At the MS2 level, a (001) slab of SiO2 (slab thickness of about 9 Å) shows an ionisation energy of 8.3 eV.